Computed values

At the rev-vdW-DF2 level, O2 adsorbed on the Ru(10-15) surface with 1.8 preadsorbed EtCp ligands per nm² (1.69 nm² surface supercell) (remark: an adsorbed state may be short-lived; it may split as it lands) shows a closest O(ads)–Ru(surf) contact of 1.97 Å and an O–O bond length in the adsorbate of 1.44 Å.